a-InGaZnO4 (cooling rate 3 K/ps), In atom (with a share of the trapped electrons; neighbours O at 2.12, 2.22, 2.27 and 2.28 Å; nearest metal In at 2.82 Å; 4.11 Å from the defect) at interstitial H (charge -1; as a hydroxyl; nearest metals In at 2.3 Å, Ga at 2.5 Å, In at 2.5 Å, Ga at 2.8 Å and Zn at 3.0 Å) by r2SCAN (remark: such values missed their lab check, which had only other elements; a learned potential made the glass; metals trap two of the electrons, and in HSE06 such forms are almost never as stable as charge +1) -> C_Q (e²qQ/h) of ¹¹⁵In -366 MHz, electric field gradient asymmetry parameter 0.28